Computed values

At the RPBE ΔSCF on r2SCAN+rVV10 geometries level, a B atom (in BH2; bonded to 2 H, and to 4 W of the surface) of the adsorbed product of the step BH3 → BH2* + H* on bare W(110) (coverage 0.88 per nm²) (remark: its lab check passed, but had no case like this; the product may have lower forms) shows a core-level B 1s binding energy (from the Fermi level, calibrated to one measured line) of 188.63 eV.
According to PBEsol ΔSCF on r2SCAN+rVV10 geometries, a B atom (bonded to 3 C, and to O of the surface) of intact adsorbed BMe3 on hydroxyl-covered monoclinic HfO2(-111) with OH densities of 2.3 nm⁻² (terminal) and 2.3 nm⁻² (bridging) (at a coverage of 0.76/nm²) (remark: its lab check passed, but had no case like this) has a core-level B 1s binding energy (from the vacuum level of the adsorbate-free surface, calibrated to one measured line) of 193.76 eV.